| Crystal | Symmetry | Functional | Result |
|---|---|---|---|
| SrFeRuGe₂ | I4̄m2 | r2SCAN meta-GGA | colour CIELAB (L*) 74; colour CIELAB (a*) -3; colour CIELAB (b*) 1; colour CIELAB (C*) 3 |
| Sn₂BiSb | R3̄m | r2SCAN+rVV10 | shear modulus 27.6 GPa; Young's modulus 71.5 GPa; Poisson ratio 0.29; density 7.96 g/cm³; hydrostatic bulk modulus 57.6 GPa; universal anisotropy index 2.5 |